Calculated properties

* Cd4SeS3 (Pmn21): HSE06 theoretical Eg (direct) 2.04 eV, theoretical band gap in the presence of spin-orbit coupling 1.99 eV
* NaSrTiTaN₄ (P4/nmm): HSE06 theoretical Eg (direct) 1.34 eV
* NaCaO(OH) (Cmcm): HSE06 theoretical Eg (direct) 3.82 eV
* Rb₂MgZn₂Si₂H₁₀ (P1̄): HSE06 theoretical Eg (direct) 4.41 eV
* HgZnO2 (R-3m): HSE06 theoretical Eg (direct) 2.31 eV
* La₆RuI₁₀ (P1̄): HSE06 theoretical Eg (direct) 0.51 eV
* indium(III) selenide (P2₁/c): HSE06 theoretical Eg (direct) 1.66 eV, theoretical band gap in the presence of spin-orbit coupling 1.48 eV [expt.: In2Se3 (phase not stated): smallest direct gap = 1.42 eV (direct); In2Se3 (α): band gap = 1.2 eV]
* YSc₅N₆ (C2/m): HSE06 theoretical Eg (direct) 1.85 eV, theoretical band gap in the presence of spin-orbit coupling 0.94 eV
* CsTaS3 (Cmc21): HSE06 theoretical Eg (direct) 1.13 eV
* LuInO₃ (P6₃cm): HSE06 theoretical Eg (direct) 3.56 eV
* RaMg₂Sb₂ (P3̄m1): HSE06 theoretical Eg (direct) 1.85 eV, theoretical band gap in the presence of spin-orbit coupling 1.20 eV
* TcB₃O₈ (P2₁2₁2₁): r2SCANh theoretical Eg (direct) 3.84 eV, density 2.65 g/cm3, formation energy with respect to competing phases 33 meV atom⁻¹